Calculated properties

| Compound | Space group | System | Method | Result |
|---|---|---|---|---|
| orthorhombic BiSb (bismuth antimonide) | Cmc2_1 | - | r2SCAN+D4 | calculated excess of a free layer's least direct gap over its band gap 0.15 eV; depth of a free layer's highest filled level below the vacuum's 4.21 eV; step in the vacuum level across a free layer 0.00 eV; calculated excess of a free layer's band gap over the crystal's 0.14 eV; net moment of a free layer 0 μB per nm² |
| hexagonal NbHSe2 | P6_3/mmc | - | vdW-DF-cx | calculated excess of a free layer's least direct gap over its band gap 0.40 eV; depth of a free layer's highest filled level below the vacuum's 6.13 eV; step in the vacuum level across a free layer 0.00 eV; calculated excess of a free layer's band gap over the crystal's 0.85 eV; net moment of a free layer 0 μB per nm² |
| rhombohedral CsNaO | R-3m | - | rev-vdW-DF2 | calculated excess of a free layer's least direct gap over its band gap 0.14 eV; depth of a free layer's highest filled level below the vacuum's 2.31 eV; step in the vacuum level across a free layer 0.00 eV; calculated excess of a free layer's band gap over the crystal's -0.61 eV; net moment of a free layer 0 μB per nm² |
| BC2N | Pm | - | r2SCAN+rVV10 | calculated excess of a free layer's least direct gap over its band gap 0.00 eV; depth of a free layer's highest filled level below the vacuum's 4.97 eV; step in the vacuum level across a free layer 0.00 eV; calculated excess of a free layer's band gap over the crystal's 0.87 eV; net moment of a free layer 0 μB per nm² |
| TaHS2 | P3m1 | - | PBE | calculated excess of a free layer's least direct gap over its band gap 0.30 eV; depth of a free layer's highest filled level below the vacuum's 3.85 eV; step in the vacuum level across a free layer 3.64 eV; calculated excess of a free layer's band gap over the crystal's 0.58 eV; net moment of a free layer 0 μB per nm² |
| merenskyite (palladium ditelluride) | - | - | r2SCAN+rVV10 | calculated excess of a free layer's least direct gap over its band gap 0.57 eV; depth of a free layer's highest filled level below the vacuum's 4.73 eV; step in the vacuum level across a free layer 0.00 eV; calculated excess of a free layer's band gap over the crystal's 0.24 eV; net moment of a free layer 0 μB per nm² |
| CdCl2-type cadmium bromide | - | - | r2SCAN+D4 | calculated excess of a free layer's least direct gap over its band gap 0.00 eV; depth of a free layer's highest filled level below the vacuum's 7.61 eV; step in the vacuum level across a free layer 0.00 eV; calculated excess of a free layer's band gap over the crystal's 0.53 eV; net moment of a free layer 0 μB per nm² |
| orthorhombic LuCl2F | Immm | - | optB86b-vdW | calculated excess of a free layer's least direct gap over its band gap 0.19 eV; depth of a free layer's highest filled level below the vacuum's 8.32 eV; step in the vacuum level across a free layer 0.00 eV; calculated excess of a free layer's band gap over the crystal's 0.39 eV; net moment of a free layer 0 μB per nm² |
| LiGeI3 | P3m1 | - | r2SCAN+D4 | calculated excess of a free layer's least direct gap over its band gap 0.00 eV; depth of a free layer's highest filled level below the vacuum's 6.56 eV; step in the vacuum level across a free layer 1.24 eV; calculated excess of a free layer's band gap over the crystal's -0.05 eV; net moment of a free layer 0 μB per nm² |
| trigonal Bi2Ge2PoTe4 | P3m1 | - | vdW-DF-cx | calculated excess of a free layer's least direct gap over its band gap 0.09 eV; depth of a free layer's highest filled level below the vacuum's 4.92 eV; step in the vacuum level across a free layer 0.40 eV; calculated excess of a free layer's band gap over the crystal's 0.44 eV; net moment of a free layer 0 μB per nm² |
| monoclinic Zr2Te3Cl4 | Cm | - | r2SCAN+D4 | calculated excess of a free layer's least direct gap over its band gap 0.00 eV; depth of a free layer's highest filled level below the vacuum's 6.06 eV; step in the vacuum level across a free layer 0.57 eV; calculated excess of a free layer's band gap over the crystal's 0.30 eV; net moment of a free layer 0 μB per nm² |
| trigonal ZrIBr | P-3m1 | - | r2SCAN+rVV10 | calculated excess of a free layer's least direct gap over its band gap 0.60 eV; depth of a free layer's highest filled level below the vacuum's 3.75 eV; step in the vacuum level across a free layer 0.42 eV; calculated excess of a free layer's band gap over the crystal's 0.60 eV; net moment of a free layer 0 μB per nm² |
| LiMg3S2Br3 | P3m1 | - | r2SCAN+rVV10 | calculated excess of a free layer's least direct gap over its band gap 0.00 eV; depth of a free layer's highest filled level below the vacuum's 6.35 eV; step in the vacuum level across a free layer 2.88 eV; calculated excess of a free layer's band gap over the crystal's -0.94 eV; exfoliation energy 21.5 meV/Å² |
| HfS2 | P63/mmc | - | r2SCAN+D4 | calculated excess of a free layer's least direct gap over its band gap 0.29 eV; depth of a free layer's highest filled level below the vacuum's 7.20 eV; step in the vacuum level across a free layer 0.00 eV; calculated excess of a free layer's band gap over the crystal's 0.84 eV; net moment of a free layer 0 μB per nm² |
| trigonal MnTi2Br6 | P-31m | - | r2SCAN+U+rVV10 | calculated excess of a free layer's least direct gap over its band gap 0.03 eV; depth of a free layer's highest filled level below the vacuum's 5.38 eV; step in the vacuum level across a free layer 0.00 eV; calculated excess of a free layer's band gap over the crystal's 0.07 eV; net moment of a free layer 0 μB per nm² |
| orthorhombic LiPO3 (lithium metaphosphate) | Pbcm | orbitals: Li O P | r2SCAN+D4 | calculated excess of a free layer's least direct gap over its band gap 0.04 eV; depth of a free layer's highest filled level below the vacuum's 8.29 eV; step in the vacuum level across a free layer 0.00 eV; calculated excess of a free layer's band gap over the crystal's 0.30 eV; net moment of a free layer 0 μB per nm² |